[r2SCAN meta-GGA] Nb2Ru5ZnB2 (P4/mbm): energy of formation = -0.46 eV/atom
[r2SCAN+U shifted to the HSE06 gap] FeTe6O13 (P-1): calculated onset above band gap = 0.04 eV, onset of direct absorption at 10 per μm = 4.18 eV, direct absorption at 589 nm = 0.00 per μm, efficiency of an ideal solar cell 0.5 μm thick by direct absorption = 4.9 %
[r2SCAN meta-GGA] EuSi2 (europium disilicide) (I4_1/amd): mean Bader basin volume (Eu) = 19.3 Å³, mean Bader basin volume (Si) = 21.5 Å³
[r2SCAN meta-GGA] K3YPu2O9 (P-3m1): energy above hull = 44 meV/atom, cohesive energy = 5.31 eV/atom, density = 6.00 g/cm³, formation energy with spin-orbit coupling = -2.794 eV/atom
[r2SCAN+rVV10] In2NpCl4F2 (C2/m): volume = 25.1 Å³/atom
[r2SCAN+rVV10] RbLi2TaSe4 (Ama2): hole mass (along b) = 1.1 m_e, hole mass (along a) = 1.1 m_e, hole mass (along c) = 1.7 m_e
[r2SCAN meta-GGA] Ca2YGa4 (Immm): unscreened plasma energy of free electrons = 3.24 eV, least unscreened plasma energy over polarisations = 1.83 eV, lowest plasmon = 13.15 eV, sunlight absorbed by an opaque piece = 48 %, daylight through a 10 nm film = 27 %, width of hyperbolic range = 0.20 eV
[r2SCAN+U shifted to the HSE06 gap] MgVO3 (Cmcm): onset of direct absorption at 1 per μm = 4.35 eV, calculated onset above band gap = 0.15 eV, onset of direct absorption at 10 per μm = 4.53 eV, direct absorption at 589 nm = 0.00 per μm, efficiency of an ideal solar cell 0.5 μm thick by direct absorption = 0.0 %